With MACE-MPA-0 (machine-learned potential), we obtain for ordered ScSe0.2S0.8 (#166) a formation energy from the elements of -1.83 eV atom⁻¹. With rSCAN, we obtain for InHBr2 (#140) (remark: doubtful: it includes the strain energy of another functional's geometry) a formation energy from the elements of -0.59 eV atom⁻¹.